formula; symmetry; case; method; remark; result
monoclinic HfO2(010) between W(110) electrodes with 5.6 more O per nm²; -; "W atom (bonded to 1 H at 1.87 Å and 10 W at 2.61 to 3.27 Å; bonded to the added H; in the electrode's outer plane) at H on O's site (1.8 Å into the monoclinic HfO2(010) from the electrode's outer plane) in a stack"; r2SCAN ΔSCF; "atoms' shifts narrowly missed their lab check; one small model of the interface; includes a wider rearrangement of the stack"; core-level W 4f binding-energy shift (relative to the same atom without the defect) -0.48 eV
cubic AlSc; Pm-3m, cubic; vacancy-assisted La migration, starting from La on Al's site and a vacancy of Al, whose lowest pair has La moved to Sc's site; RPBE on r2SCAN geometries; "not checked against measurements; the whole cell distorts, so it may depend on the cell's size; an upper bound; activation energies built on it missed their lab check"; "migration barrier (in all three dimensions) 2.80 eV; top of the highest hop in which the guest moves (above the lowest guest-vacancy pair) 1.87 eV"
Ge; -; defect pair of Al on a lattice site and N on a lattice site, at the measured lattice, charge -2, Cs symmetry; HSE; the cell may be too small; bond length N-Al (at the defect, 64-site cell, one k-point) 1.877 Å
GaN; -; defect pair of a Cd atom occupying a Ga lattice site and a Mn atom occupying a Ga lattice site, charge -1, spin 2, about Cs symmetry, nucleus: Ga with 4 N at 1.94 to 1.95 Å, 3.2 Å from the atom with the most spin, mean of 2 alike; PBEsol on HSE06 geometries; -; "quadrupole coupling eQVzz/h of ⁶⁹Ga -3.89 MHz; net spin on the atom (in its Voronoi cell) 0.012 electrons"
amorphous indium zinc oxide with an atomic In:Zn ratio of 1:2; -; "Zn atom (bonded to 4 O; 3.12 Å from the defect) at an O vacancy with two H 4.3 Å away (charge 0; as two H on metals; the missing O was bonded to 4 In; the metals nearest to the vacant site are In at 2.2 Å, In at 2.7 Å, In at 2.7 Å, In at 2.9 Å and Zn at 3.0 Å)"; r²SCAN; "not checked against measurements; a learned potential made the glass; includes a lasting rearrangement of the glass; with the core hole its sign may differ"; "initial-state Zn 1s binding-energy shift (relative to its element's mean in the defect-free film) 0.67 eV; initial-state Zn 1s binding-energy shift (relative to the same atom without the defect) 0.04 eV"
θ-Al2O3; -; defect pair of a Si atom occupying an Al lattice site and a Si atom occupying an Al lattice site, charge +1, spin 1/2, on the Al site with 4 O at a mean 1.77 Å and the Al site with 4 O at a mean 1.77 Å, about Cs symmetry, nucleus: O with 1 Si at 1.71 Å and 3 Al at 2.00 to 2.06 Å, 1.71 Å from the atom with the most spin, mean of 2 alike; PBEsol on HSE06 geometries; this charge is never the stable one; "isotropic ¹⁷O hyperfine coupling a -68.0 MHz; axial ¹⁷O hyperfine coupling b (A∥ = a + 2b) -6.89 MHz; quadrupole coupling eQVzz/h of ¹⁷O -3.21 MHz; net spin on the atom (in its Voronoi cell) 0.056 electrons"
clean monoclinic HfO2(-111) slab; -; F atom (bonded to Hf of the surface) of reacted TaF5 (split into F4Ta (on Hf and O) and F (on Hf)), coverage 0.76 per nm²; r2SCAN on r2SCAN+rVV10 geometries; other products may be lower; "Bader charge of F (ground state) -0.70 e; Bader charge of F (with the core hole, counting its charge) 0.04 e; adsorbate's gain of Bader electrons with the core hole (which overstates the charge transfer) 0.23"
gas-phase Al(C2H5)3 + NH2 → Al(C2H4)(C2H5)2 + NH3 abstraction transition state; -; doublet path; ωB97X-D3(BJ); -; "magnitude of the imaginary frequency 1096 cm-1; Al-N distance (additional bond between the two reactants) 1.92 Å; Al-N Mayer bond order (additional bond between the two reactants) 0.79; total Hirshfeld charge on the first reactant's atoms 0.07 e; net spin population on the first reactant's atoms 0.88"
a free-standing (100) film of 6 cation layers cut from polar orthorhombic (Pca21) ZrO2; -; polar axis c, 1×2 cell, bare, doped with 1 Zn for Zr and 1 O vacancy per 51 Å² cell, dopants in the second cation layer; r2SCAN+rVV10; "this method missed its lab check; the doped film is only metastable with the dopants in the middle; includes a rearrangement of a face with the dopants in the middle"; segregation energy from the film's middle (negative if favorable) -0.668 eV per Zn
Hf0.5Zr0.5O2:(Ba,W) in the polar Pca2₁ phase, on 3.12% and 3.12% of cation sites respectively; -; stress-free, one quasi-random Hf15Zr15BaWO64 cell, uniform polarization reversal with the polar and spacer layers swapping roles; GGA-PBEsol; not checked against measurements; "switching barrier 46.9 meV per formula unit; energy of the reversed state relative to the start, with the dopants left in place 0.3 meV per formula unit; spontaneous polarization (half the charge switched along c) 52.7 μC/cm²"
amorphous 2:1:3 indium-gallium-zinc oxide; -; "In atom (bonded to 5 O; 3.81 Å from the defect) at interstitial H (charge -1; as H on metal; nearest metals Zn at 1.6 Å, In at 1.9 Å, In at 3.1 Å, In at 3.3 Å and Zn at 3.5 Å)"; r²SCAN; "not checked against measurements; a learned potential made the glass; usually not the lowest form at this charge; without the cell's charged background, about 0.2 eV higher per unit of positive charge; with the core hole its sign may differ"; "initial-state In 1s binding-energy shift (relative to its element's mean in the defect-free film) -0.02 eV; initial-state In 1s binding-energy shift (relative to the same atom without the defect) -0.26 eV"
monoclinic ZrO2; P2_1/c, monoclinic; O interstitial, net spin 0 μB at charge 0 and 1 μB at charge -1; HISS + one-dimensional multiphonon theory with HSE06 coupling; "a lower electronic state was found; one charge is never the lowest (negative U); one vibration describes it poorly; from an extrapolated curve; such values missed their lab check badly, and real capture can be far faster"; direct multiphonon capture cross-section at 300 K (electron capture at charge 0) 1.1e-17 cm²
clean Ge(001) 2×1; -; neutral Te atom on Ge's site, 1.28 nm² cell; RPBE//r2SCAN+rVV10; "r2SCAN+rVV10 missed its lab check; its electronic state is in doubt; may include the trapping of the dopant's carrier"; segregation energy from the ninth atomic layer to the third atomic layer (between the dimer rows) (negative if favourable) -0.69 eV
4H-SiC; -; defect pair of an As atom occupying a Si lattice site and a vanadium atom occupying a Si lattice site, 4H polytype, charge 0, spin 1, on the hexagonal site of Si and the quasi-cubic site of Si, about Cs symmetry, nucleus: Si with 4 C at 1.85 to 1.91 Å, 3.01 Å from the atom with the most spin; DD-PBE0 on HSE06 geometries; the isotropic part lacks core polarization; "isotropic ²⁹Si hyperfine coupling a -19.6 MHz; axial ²⁹Si hyperfine coupling b (A∥ = a + 2b) -0.98 MHz"
α-cristobalite SiO2(101) with 4.9 single silanols per nm²; -; band of the antisymmetric C-H stretch of CH3 bonded to Si (6 modes per cell) at the reacting site before the step O-SiMe3* + SiH2Cl2 → O-SiH2Cl* + SiMe3Cl (earlier: SiMe3(NMe2) binds at O-H and loses NMe2 as HNMe2), 1.6 nm² cell; GGA-PBEsol; -; mean length of the stretching bonds 1.104 Å
cleavage of the AlH2–acac bond of adsorbed AlH2(acac) on the Al-terminated (10-11) surface of Ni2Al3; -; acac: acetylacetonate; rev-vdW-DF2; "this method missed its lab check; the saddle has no imaginary mode on a rigid slab; the barrier may be far too high, as the path may not begin at the reactant's lowest pose"; energy of the transition state relative to the gas-phase reactant -2.18 eV